Calculations on a (110) slab of O2 S1 Zn3 in Cmc2_1, No. 36 (5.2 Å thick film) with PBE0@PBE yield an E_vac − E_CBM of 3.71 eV.
Calculations on Al4 As2 Ga2 P1 Sb3 in Pm, No. 6 with PBE+D3(BJ) yield an electron effective mass m* of 0.09 m₀.
Calculations on a (0001) film of La3 Sc1 (thickness ≈ 8 Å, Lu substituted for the outermost La) with PBE yield a WF of 2.79 eV.
As measured, Bi1 O4 Ta1 (phase not stated) has a density of 9.149 g/cm³ (from XRD lattice parameters). Calculations on Bi1 O4 Ta1 in Pmn2_1, No. 31 with PBEsol yield an a-axis lattice constant of 3.212 Å, a lattice parameter b of 11.42 Å, a c-axis lattice parameter of 4.565 Å, a theoretical density of 9.005 g/cm^3, a mean NN distance of 2.047 Å and an avg. distance from Ta to its 6 NNs of 2.021 Å.
Calculations on a neutral F_i center in Ge1 N8 Si5 in Pm, No. 6 (supercell of 28 atoms) with PBE+D3(BJ) (remark: doubtful: the run may have ended in a false, metastable or unconverged electronic or spin state) yield a net spin magnetic moment per cell of 0.039 μ_B and a largest single-site spin moment (m_max) of 0.013 μ_B.
Calculations on an As_S center in a sheet of Al4 S1 Se1 Te2 (substituted fraction x = 1/4) with HSE06 yield a computed largest energy gap near the Fermi level of 1.322 eV, a computed E_LUMO − E_HOMO of 0.708 eV, a net spin magnetic moment per cell of 1 μ_B and a largest single-site spin moment (m_max) of 0.282 μ_B.
Calculations on ScInSiGeO7 in P1 with WC yield an energy of mixing ΔE_mix (reference states: ScInGe2O7 and ScInSi2O7, both in space group C2) of 6.469 meV/atom.
In experiments on O2 Sn1 (rutile, P42/mnm), the band gap is 3.54 eV (298 K, direct). Calculations on O2 Sn1 in P6_222, No. 180 with LDA yield a computed bandgap of 1.68 eV.
Calculations on a (001) film of Ge1 O2 (roughly 9 angstroms thick) with optB88-vdW yield an ionization energy of 8.18 eV.
Calculations on a (001) slab of Ge1 Si1 Sn1 in C2/m, No. 12 (16.0 Å slab, dangling bonds saturated with H) with PBEsol yield an E_surf with the bulk solid and H2 molecules as reference states of 0.574 J/m^2.
With MACE-MPA-0+D3(BJ) (machine-learned potential), we obtain for I6 Pb1 Sn1 in R3, No. 146 a volume per atom of 41.5 Å³ per atom.
Calculations on a (11-20) slab of Pt1 S1 Te1 in P3m1, No. 156 (9.6 Å thick film) with RPBE yield a WF of 4.92 eV.